| Compound | Space group | Case | Functional | Work function Φ [eV] |
|---|---|---|---|---|
| Y5In2O2 (0 0 1) surface | No. 74 | - | DFT (r2SCAN) | 3.17 |
| NbPt3 | Pmmn | (021) surface | DFT (r2SCAN) | 5.04 |
| LaIn3 | Pm-3m | (110) surface | DFT (r2SCAN) | 3.73 |
| Pt2Al (1 0 0) surface | No. 51 | - | DFT (r2SCAN) | 5.03 |
| Ta8B11 (1 3 1) surface | No. 63 | - | DFT (r2SCAN) | 4.36 |
| A15 Nb3Ir (3 2 1) surface | - | - | DFT (r2SCAN) | 3.86 |
| Mg3Ag4Ga (01-15) surface | No. 166 | - | DFT (r2SCAN) | 4.01 |
| T2-V5SiB2 (0 0 1) surface | - | - | DFT (r2SCAN) | 4.69 |